Simulation summary

AuO [C2/c, No. 15], temp. 300 K
functional: DFT (r2SCAN)
frequency below which heat is carried in 100 nm grains (50%): 83 cm-1
frequency below which heat is carried in 100 nm grains (90%): 177 cm-1